According to DFT-PBE, a neutral Ga vacancy (site 2 of 3) in ScGa3O6 [Cm] (30-atom cell) has a net spin moment of the cell of 3 μB and a largest spin moment on one atom of 0.384 μB. At the DFT-PBE level, a Zn atom occupying a Ga lattice site (ZnGa) in full-Heusler Co2MnGa (1-in-8 replacement) shows a net spin moment of the cell of 32.2 μB and a largest spin moment on one atom of 2.740 μB. At the RPBE level, a P atom occupying a C lattice site (PC) (site 6 of 6) in trigonal ZrSiC2 [P3m1] (1-in-18 replacement) (remark: doubtful: the moment doesn't fit the electron count, so bands are partly filled on this k-mesh) shows a net spin moment of the cell of 0.750 μB and a largest spin moment on one atom of 0.254 μB. According to DFT-PBE, N substituting for O (3-fold site) in fergusonite YNbO4 [C2/c] (6.25% N) has a net spin moment of the cell of 1 μB and a largest spin moment on one atom of 0.249 μB. According to DFT-PBE, a neutral missing N atom (VN) (next to 1 Al, 2 Ga and 1 In) in monoclinic InGaAlN3 [Cm] (simulation box of 36 atoms) (remark: doubtful) has a net spin moment of the cell of 0.406 μB and a largest spin moment on one atom of 0.053 μB. According to DFT-PBE, a La atom occupying a Ca lattice site (LaCa) (6-fold site) in orthorhombic Ca3AsSb [Pmm2] (-1% biaxial strain in the (001) plane (indexed on the ordered cell), 5.56% La doping) (remark: doubtful) has a net spin moment of the cell of 0.335 μB and a largest spin moment on one atom of 0.032 μB. At the DFT-PBEsol level, a Mn atom occupying a Zn lattice site (MnZn) (site 3 of 3) in trigonal MgZnO2 [P3m1] (x_Mn = 11.1%) shows a net spin moment of the cell of 5 μB and a largest spin moment on one atom of 3.834 μB. At the DFT-PBE level, a neutral missing Sr atom (VSr) in cubic perovskite SrCrO3 (simulation box of 40 atoms) shows a net spin moment of the cell of 0.240 μB and a largest spin moment on one atom of 1.194 μB. At the DFT-PBEsol level, a neutral missing Si atom (VSi) in cubic Mg2Si [Fm-3m] (simulation box of 24 atoms) (remark: doubtful: the moment doesn't fit the electron count, so bands are partly filled on this k-mesh) shows a net spin moment of the cell of 0.718 μB and a largest spin moment on one atom of 0.011 μB. According to SCAN, a neutral Na vacancy in ilmenite NaSbO3 [R-3] (40-atom cell) has a net spin moment of the cell of 1 μB and a largest spin moment on one atom of 0.103 μB. According to vdW-DF, a neutral missing N atom (VN) in rhombohedral AlN [R-3m] ((111)-oriented, in-plane biaxial strain of +0.8%, supercell size 32 atoms) (remark: doubtful: the cell isn't fully relaxed) has a net spin moment of the cell of 1 μB and a largest spin moment on one atom of 0.100 μB. At the PBE+D3(BJ) level, a neutral missing Ga atom (VGa) in rhombohedral InGaN2 [R3m] (simulation box of 28 atoms) shows a net spin moment of the cell of 3 μB and a largest spin moment on one atom of 0.693 μB. According to DFT-PBEsol, an Ag atom occupying a Si lattice site (AgSi) in orthorhombic SnSiO4 [Cmmm] (1-in-4 replacement) has a net spin moment of the cell of 0.944 μB and a largest spin moment on one atom of 0.281 μB. At the DFT-r2SCAN level, a neutral K vacancy in KFeSe2 [C2/c] (32-atom cell) (remark: doubtful) shows a net spin moment of the cell of 0.094 μB and a largest spin moment on one atom of 3.304 μB. According to DFT-PBE, a neutral missing N atom (VN) (next to 1 Ga and 3 In) in trigonal In3Ga2Al3N8 [P3m1] (simulation box of 48 atoms) (remark: doubtful) has a net spin moment of the cell of 0.440 μB and a largest spin moment on one atom of 0.048 μB. At the DFT-PBE level, a Fe atom occupying a Mn lattice site (FeMn) in rutile MnF2 (1-in-8 replacement) shows a net spin moment of the cell of 1 μB and a largest spin moment on one atom of 4.571 μB. At the PBE+D3(BJ) level, neutral interstitial In (In_i) in trigonal InGa2Al3N6 [P3m1] (simulation box of 36 atoms) (remark: doubtful: the moment doesn't fit the electron count, so bands are partly filled on this k-mesh) shows a net spin moment of the cell of 0.605 μB and a largest spin moment on one atom of 0.072 μB. According to DFT-r2SCAN, a neutral missing Y atom (VY) (site 1 of 2) in monoclinic Y3Sc2InN6 [P2/m] (simulation box of 24 atoms) (remark: doubtful) has a net spin moment of the cell of 2.999 μB. According to PBE+D3(BJ), a Pb atom occupying a Ga lattice site (PbGa) in rhombohedral InGaO3 [R32] (1-in-8 replacement) (remark: doubtful) has a net spin moment of the cell of 0.481 μB and a largest spin moment on one atom of 0.115 μB. According to DFT (LDA), a Sb atom occupying a Si lattice site (SbSi) in Zn2SiO4 phase II (1-in-4 replacement) (remark: doubtful) has a net spin moment of the cell of 0.408 μB and a largest spin moment on one atom of 0.082 μB. At the DFT (LDA) level, a neutral missing Ga atom (VGa) in D019 Ti3Ga (simulation box of 24 atoms) (remark: doubtful) shows a net spin moment of the cell of 0.000 μB and a largest spin moment on one atom of 0.001 μB. According to DFT-PBEsol, a neutral missing Mg atom (VMg) in monoclinic MgSiO3 [C2/m] (simulation box of 30 atoms) (remark: doubtful: the moment doesn't fit the electron count, so bands are partly filled on this k-mesh) has a net spin moment of the cell of 1.786 μB and a largest spin moment on one atom of 0.518 μB. At the AM05 level, a neutral missing N atom (VN) in rhombohedral NaNCO [R3m] (simulation box of 52 atoms) shows a net spin moment of the cell of 0.999 μB and a largest spin moment on one atom of 0.311 μB. At the DFT-PBE level, a Bi atom occupying a Ge lattice site (BiGe) in orthorhombic ZrTiGe2O8 [Immm] (1-in-6 replacement) (remark: doubtful) shows a net spin moment of the cell of 0.333 μB and a largest spin moment on one atom of 0.066 μB.